Simulation summary

amorphous In-Ga oxide (In:Ga = 2:1), O atom (bonded to 2 In and 2 Ga; 3.05 Å from the defect) at interstitial H (charge -1; as H on metal; nearest metals Ga at 1.7 Å, In at 1.9 Å, In at 2.9 Å, In at 3.2 Å and Ga at 3.6 Å)
functional: LAK on r2SCAN geometries
remark: such values missed their lab check; a learned potential made the glass; usually not the lowest form at this charge
¹⁷O quadrupole coupling constant (C_Q): -1.73 MHz

amorphous multicomponent oxide with In, Ga and Zn cations in a mole ratio of 2:3:1, O atom (bonded to 3 In and 1 Zn; 3.37 Å from the defect) at an O vacancy holding two H (charge 0; as two H on metals; the missing O was bonded to 1 In and 2 Ga; nearest metals In at 1.9 Å, Ga at 2.0 Å, Ga at 2.5 Å, Ga at 3.2 Å and Ga at 3.6 Å)
functional: HSE06 on r2SCAN geometries
remark: such values missed their lab check; a learned potential made the glass; includes a lasting rearrangement of the glass
¹⁷O quadrupole coupling constant (C_Q): 3.13 MHz

a-InZnO (In:Zn = 1:5), O atom (bonded to 1 In and 3 Zn; 3.28 Å from the defect) at an O vacancy holding one H (charge -1; as H on metal; the missing O was bonded to 1 In and 3 Zn; nearest metals Zn at 1.7 Å, Zn at 1.9 Å, In at 2.1 Å, Zn at 2.6 Å and Zn at 2.9 Å)
functional: DFT-r2SCAN
remark: such values missed their lab check; a learned potential made the glass; it may ionize in a larger cell; metals trap two of the electrons, and in HSE06 such forms are almost never as stable as charge +1
¹⁷O quadrupole coupling constant (C_Q): -2.26 MHz
quadrupole asymmetry parameter η: 0.57

amorphous In-Ga oxide (In:Ga = 1:1), O atom (bonded to 3 In and 1 Ga; 3.34 Å from the defect) at interstitial H (charge +1; as a hydroxyl; nearest metals In at 2.6 Å, In at 2.6 Å, In at 3.0 Å, In at 3.4 Å and In at 3.4 Å)
functional: LAK on r2SCAN geometries
remark: such values missed their lab check; a learned potential made the glass; the sign means little, as η is near 1
¹⁷O quadrupole coupling constant (C_Q): 2.33 MHz

amorphous multicomponent oxide with In, Ga and Zn cations in a mole ratio of 1:1:4, O atom (bonded to 3 In at 2.08 to 2.11 Å), quenched structure 5, no defects
functional: DFT-r2SCAN
remark: such values missed their lab check; a learned potential made the glass
¹⁷O quadrupole coupling constant (C_Q): 3.88 MHz
quadrupole asymmetry parameter η: 0.43

amorphous multicomponent oxide with In, Ga and Zn cations in a mole ratio of 1:1:2, O atom (bonded to 1 In and 2 Ga; 3.57 Å from the defect) at an O vacancy with one H 2.4 Å away (charge -1; as H on metal; the missing O was bonded to 1 In, 1 Ga and 2 Zn; the metals nearest to the vacant site are Zn at 1.5 Å, Zn at 1.6 Å, In at 2.0 Å, Ga at 3.0 Å and Ga at 3.6 Å)
functional: LAK on r2SCAN geometries
remark: such values missed their lab check; a learned potential made the glass; it may ionize in a larger cell; metals trap two of the electrons, and in HSE06 such forms are almost never as stable as charge +1; includes a lasting rearrangement of the glass
¹⁷O quadrupole coupling constant (C_Q): 3.70 MHz

a-GaZnO (Ga:Zn = 1:2), O atom (bonded to 4 Zn at 1.91 to 2.03 Å), quenched structure 7, no defects
functional: HSE06 on r2SCAN geometries
remark: such values missed their lab check; a learned potential made the glass
¹⁷O quadrupole coupling constant (C_Q): -2.44 MHz

amorphous In-Zn oxide (In:Zn = 1:3), O atom (bonded to 4 Zn; 3.30 Å from the defect) at an O vacancy (charge +2; the missing O was bonded to 2 In and 2 Zn; nearest metals Zn at 2.3 Å, Zn at 2.4 Å, In at 2.5 Å, In at 2.6 Å and Zn at 2.9 Å)
functional: HSE06 on r2SCAN geometries
remark: such values missed their lab check; a learned potential made the glass
¹⁷O quadrupole coupling constant (C_Q): 2.49 MHz

a-InGaO (In:Ga = 1:5), O atom (bonded to 3 Ga; 2.82 Å from the defect) at an O vacancy (charge 0; the missing O was bonded to 3 Ga; nearest metals Ga at 1.5 Å, Ga at 1.8 Å, Ga at 2.4 Å, Ga at 2.9 Å and In at 3.6 Å)
functional: DFT-r2SCAN
remark: such values missed their lab check; a learned potential made the glass
¹⁷O quadrupole coupling constant (C_Q): 5.07 MHz
quadrupole asymmetry parameter η: 0.49

amorphous In-Ga-Zn oxide (In:Ga:Zn = 1:3:6), O atom (bonded to 1 In, 1 Ga and 1 Zn; 3.07 Å from the defect) at an O vacancy holding one H (charge -1; as H on metal; the missing O was bonded to 1 In, 1 Ga and 2 Zn; nearest metals Zn at 1.5 Å, Ga at 1.7 Å, Zn at 2.0 Å, In at 2.6 Å and Ga at 3.5 Å)
functional: HSE06 on r2SCAN geometries
remark: such values missed their lab check; a learned potential made the glass; metals trap two of the electrons, and in HSE06 such forms are almost never as stable as charge +1; the sign means little, as η is near 1
¹⁷O quadrupole coupling constant (C_Q): 4.52 MHz

amorphous multicomponent oxide with In, Ga and Zn cations in a mole ratio of 3:1:1, O atom (bonded to 1 In, 1 Ga and 2 Zn at 1.88 to 2.35 Å), quenched structure 7, no defects
functional: DFT-r2SCAN
remark: such values missed their lab check; a learned potential made the glass
¹⁷O quadrupole coupling constant (C_Q): -2.82 MHz
quadrupole asymmetry parameter η: 0.39

amorphous multicomponent oxide with In, Ga and Zn cations in a mole ratio of 5:1:6, O atom (bonded to 1 In and 3 Zn; 2.37 Å from the defect) at an O vacancy with one H 2.1 Å away (charge -1; as H on metal; the missing O was bonded to 2 In and 2 Zn; the metals nearest to the vacant site are In at 1.4 Å, Zn at 2.2 Å, Zn at 2.6 Å, Zn at 2.7 Å and In at 2.7 Å)
functional: HSE06 on r2SCAN geometries
remark: such values missed their lab check; a learned potential made the glass; the structure isn't a minimum in HSE06; it may ionize in a larger cell; metals trap two of the electrons, and in HSE06 such forms are almost never as stable as charge +1; the sign means little, as η is near 1
¹⁷O quadrupole coupling constant (C_Q): -3.49 MHz

a-GaZnO (Ga:Zn = 5:1), O atom (bonded to 3 Ga; 3.32 Å from the defect) at an O vacancy (charge 0; the missing O was bonded to 3 Ga; nearest metals Ga at 1.5 Å, Ga at 1.7 Å, Ga at 2.4 Å, Ga at 3.1 Å and Ga at 3.4 Å)
functional: LAK on r2SCAN geometries
remark: such values missed their lab check; a learned potential made the glass
¹⁷O quadrupole coupling constant (C_Q): 6.35 MHz

amorphous-phase In₂O₃, O atom (bonded to 4 In; 3.45 Å from the defect) at interstitial H (charge +1; as a hydroxyl; nearest metals In at 2.6 Å, In at 2.6 Å, In at 2.6 Å, In at 2.7 Å and In at 2.8 Å)
functional: HSE06 on r2SCAN geometries
remark: such values missed their lab check; a learned potential made the glass
¹⁷O quadrupole coupling constant (C_Q): -2.87 MHz

a-InZnO (In:Zn = 5:1), O atom (of a hydroxyl; neighbours Zn at 2.01 Å (which has 4 O), In at 2.17 Å (5 O); H at 0.968 Å; 0.97 Å from the defect) at interstitial H (charge +1; as a hydroxyl; nearest metals Zn at 2.4 Å, In at 2.7 Å, In at 2.8 Å, In at 3.0 Å and In at 3.5 Å)
functional: LAK on r2SCAN geometries
remark: such values missed their lab check; a learned potential made the glass
¹⁷O quadrupole coupling constant (C_Q): -6.07 MHz
quadrupole asymmetry parameter η: 0.43

amorphous multicomponent oxide with In, Ga and Zn cations in a mole ratio of 1:4:1, O atom (bonded to 2 Ga and 1 Zn at 1.85 to 1.92 Å), quenched structure 4, no defects
functional: HSE06 on r2SCAN geometries
remark: such values missed their lab check; a learned potential made the glass
¹⁷O quadrupole coupling constant (C_Q): 5.04 MHz